Simulation summary

Q: What does LDA give for InGa3NAs3 in Pm (+2% biaxial strain in the (010) plane)?
A: The density of states N(E) averaged over approximately E_F ± 0.2 eV is 0.081 states/eV per atom, the strain energy is 8.615 meV per atom and the average in-plane stress (tensile positive) is 3.284 GPa.

Q: What does HISS give for CoNi7 in Fm-3m (lattice parameters set to CoIr7 values)?
A: The density of states N(E) averaged over approximately E_F ± 0.2 eV is 0.378 states/eV per atom, the degree of spin polarisation around E_F is -22.00 % and the largest on-site spin moment is 2.389 μB.

Task: estimate the HSE06 result for BaGa3Rh2 in P6/mmm.
Answer: density of states N(E) averaged over approximately E_F ± 0.2 eV 0.499 states/eV per atom

Q: What does GGA-PBEsol give for MoPd2Ta in Cmmm?
A: The density of states N(E) averaged over approximately E_F ± 0.2 eV is 0.704 states/eV per atom, the average band velocity magnitude at E_F is 4.152 10⁵ m/s, the G_Hill is 108.7 GPa, the VRH-averaged elastic modulus E is 283.8 GPa, the orientationally averaged unscreened plasma frequency is 5.533 eV and the direction-averaged ρλ is 9.083 10⁻¹⁶ Ω m².